Within DFT (r2SCAN), MgCu2Ga (Fm-3m) is found to have a nearest neighbours (Cu–Ga) of 2.61 Å and a nearest neighbours (Mg–Cu) of 2.61 Å.
Within DFT (r2SCAN), La3CoPt (P21/c) is found to have a nearest neighbours (La–Co) of 2.40 Å, a nearest neighbours (Co–Pt) of 2.86 Å and a nearest neighbours (La–Pt) of 2.92 Å.
Within DFT (r2SCAN), double perovskite La2MgIrO6 is found to have a nearest neighbours (Ir–O) of 1.99 Å, a nearest neighbours (Mg–O) of 2.05 Å and a nearest neighbours (La–O) of 2.39 Å.
Within DFT (r2SCAN), Zr2IrSi2 (C2/m) is found to have a nearest neighbours (Ir–Si) of 2.37 Å and a nearest neighbours (Zr–Si) of 2.71 Å.